formula  symmetry  method  remark  formation energy per atom [eV atom⁻¹]
Zr2VC3  Immm  HSE  doubtful: it includes the strain energy of another functional's geometry  -0.7
PdCo2Sn4  R-3m, rhombohedral  LDA  doubtful: it includes the strain energy of another functional's geometry  -0.2
AgAlSeTe  I212121, orthorhombic  r²SCAN+SOC  doubtful: it includes the strain energy of another functional's geometry  -0.6
CaCu2Se2  P-3m1, trigonal  GGA-PBEsol  -  -0.8
CaZnPH  R-3m, rhombohedral  RPA@r²SCAN  -  -0.8
Mg2TaN3  Cmc21, orthorhombic  HSE  doubtful: it includes the strain energy of another functional's geometry  -1.1
CsTiO6Cl  P312, trigonal  r²SCAN  -  -1.0
Ag4SrAs2  R-3m  HSE  doubtful: it includes the strain energy of another functional's geometry  -0.4
Sc2AgIn  Fm-3m  AM05  -  -0.4
HfTe3  P21/m  HSE06+D3(BJ)  -  -0.8
ordered Ga0.5Al0.5P  C2/m, monoclinic  GGA-PBEsol  -  -0.3
Ta2W3Mo2  R-3m, rhombohedral  HSE  -  -0.1
Cs5AuO2S  P4/mmm  SevenNet-l3i5 (machine-learned potential)  -  -1.0
KLiTe  Pnma  r²SCAN+SOC  -  -1.2
TaMo  Cmme  GGA-PBEsol  -  -0.1
HfTaSi2CGe3  Cm, monoclinic  r²SCAN  -  0.1
FrCs3At4  Im-3m  SCAN+rVV10  -  -1.7
Cd6S5Se  P31m, trigonal  MS2  doubtful: it includes the strain energy of another functional's geometry  -0.6
Ca3Al2GaSi2TaO14  C2  r²SCAN+rVV10  doubtful: it includes the strain energy of another functional's geometry  -3.3
BaCdPt2Ga  I-4m2  SevenNet-l3i5 (machine-learned potential)  -  -0.6
NbPtAl2  P4/mmm  SCAN  doubtful: it includes the strain energy of another functional's geometry  -0.8
Ba6ZrSe5O3  Fmm2, orthorhombic  GGA-PBEsol  -  -2.2
Sc2ZnGeO6  R-3, rhombohedral  HSE  -  -2.6
YSc2Al3N6  P3m1, trigonal  PET-OMAD-S (machine-learned potential)  -  -1.6
ordered SnSe0.5Te0.5  R-3m, rhombohedral  r²SCAN  -  -0.3
delafossite palladium cobaltate  -  r²SCAN  -  -1.1
Ba2TiOS3  Immm, orthorhombic  MACE-MPA-0 (machine-learned potential)  -  -2.1
Pb2Sn2SSe3  Pmm2, orthorhombic  GGA-PBEsol  -  -0.5
ordered Ti0.5Hf0.5  Pmma, orthorhombic  MS1  doubtful: it includes the strain energy of another functional's geometry  0.0
Ag2HgSiS2Se2  Fmm2, orthorhombic  PET-OMAD-S (machine-learned potential)  -  -0.3
BaSc3Al8  P3m1  r²SCAN  -  -0.4
SnPt2S2Se4  C2, monoclinic  HSE06+D3(BJ)  -  -0.5